{"formula": "CuIn4AlTe8", "sg": "P-42m, no. 111", "xc": "PBEsol", "m_e* [m₀]": 0.28}
{"formula": "vacancy-ordered double perovskite cesium zirconium bromide", "sg": "Fm-3m, no. 225", "xc": "LDA", "remark": "doubtful", "m_e* [m₀]": 1.59}
{"formula": "Sc2TaNbO8", "sg": "P2, no. 3", "xc": "AM05", "m_e* [m₀]": 1.95}
{"formula": "CaGeF6", "sg": "Fm-3m, no. 225", "xc": "GLLB-SC", "m_e* [m₀]": 0.85}
{"formula": "CuBSSe", "sg": "I212121", "xc": "r2SCAN", "remark": "doubtful: two programs disagree under PBEsol", "m_e* [m₀]": 0.42}
{"formula": "SrYAgSe3", "sg": "Cmcm, no. 63", "xc": "r2SCAN+D3(BJ)-ATM", "m_e* [m₀]": 0.70}
{"formula": "Na2Mg2SbP", "sg": "P4/nmm, no. 129", "case": "2/2 superlattice", "xc": "r2SCAN", "m_e* [m₀]": 0.46}
{"formula": "KScTeSe", "sg": "P1", "xc": "HSE06", "remark": "doubtful", "m_e* [m₀]": 0.62}
{"formula": "Ca4MgZnP2As2", "sg": "Cm, no. 8", "xc": "optB88-vdW", "m_e* [m₀]": 0.34}
{"formula": "Sb2GeO5", "sg": "Cmc21, no. 36", "xc": "r2SCAN", "m_e* [m₀]": 0.80}
{"formula": "RbBiIn2Cl6", "sg": "R3, no. 146", "xc": "HSE06", "m_e* [m₀]": 1.33}
{"formula": "LaH2Br", "sg": "R-3m, no. 166", "xc": "rVV10", "m_e* [m₀]": 2.80}